compound	case	theory	remark	result
gaseous Ru(cod)(CO)2	name: dicarbonyl(1,5-cyclooctadiene)ruthenium	binary-encounter-Bethe (BEB) theory on G0W0 levels//ωB97X-D3(BJ)	not checked against measurements	total cross section for ionization by electron impact at 8 eV 0.188 Å²; total cross section for ionization by electron impact at 10 eV 1.41 Å²; total cross section for ionization by electron impact at 12 eV 3.15 Å²; total cross section for ionization by electron impact at 15 eV 6.62 Å²; total cross section for ionization by electron impact at 20 eV 13.9 Å²; total cross section for ionization by electron impact at 30 eV 24.5 Å²
gaseous CoCp(CO)2	name: dicarbonyl(cyclopentadienyl)cobalt	binary-encounter-Bethe (BEB) theory on G0W0 levels//ωB97X-D3(BJ)	not checked against measurements	total cross section for ionization by electron impact at 8 eV 0.0848 Å²; total cross section for ionization by electron impact at 10 eV 0.592 Å²; total cross section for ionization by electron impact at 12 eV 1.46 Å²; total cross section for ionization by electron impact at 15 eV 2.99 Å²; total cross section for ionization by electron impact at 20 eV 6.90 Å²; total cross section for ionization by electron impact at 30 eV 13.4 Å²
gaseous WCp(CO)2	name: dicarbonyl(cyclopentadienyl)tungsten	binary-encounter-Bethe (BEB) theory on Hartree-Fock orbitals with an ωB97M-V threshold	not checked against measurements; a ground state's spin is unsure	total cross section for ionization by electron impact at 8 eV 0.169 Å²